{"formula": "O vacancy with added 2 H near the interface of amorphous SiO2 on amorphous InGaZnO4 (model 2)", "case": "d_int = 5.7 Å (in a-SiO2, from interface #2)", "xc": "HISS", "remark": "one site in one model; shallow levels aren't counted; the passivant doesn't stay bonded at the defect; includes a wider rearrangement of the stack", "equilibrium charge state for EF = E_VBM of a-InGaZnO4 [e]": 4, "equilibrium charge state at EF = EC in a-InGaZnO4 [e]": 0.00}
{"formula": "vacant O site near the boundary between non-crystalline Al2O3 and non-crystalline InGaZnO4", "case": "mixed Ga/In coordination (1 Ga, 2 In), 1.5 Å inside a-InGaZnO4 from interface 1", "xc": "TASK", "remark": "one site in one model; shallow levels aren't counted; a nearby site is lower; a lower state of another sort isn't counted; the carrier is trapped on other atoms nearby; a lower structure may be missing", "equilibrium charge state for EF = E_VBM of a-InGaZnO4 [e]": 2, "equilibrium charge state at EF = EC in a-InGaZnO4 [e]": 0.00}